1. amorphous SiO₂ bearing 4.1 OH groups per square nanometer, Si atom (in C2H6ClSi; bonded to 2 C and Cl, and to O of the surface) of the adsorbed product of the step O-H* + SiMe3Cl → O-SiMe2Cl* + CH4, surface concentration Γ = 0.69 nm⁻²: r2SCAN+rVV10 (remark: one small patch, and a learned potential made the glass; the surface is metastable, as it has a lower form; the product may have lower forms) bond length Si-C 1.84 Å, bond length Si-Cl 2.10 Å, bond length Si-O (to the surface) 1.63 Å, height above the adsorbate-free surface's top heavy atom 0.5 Å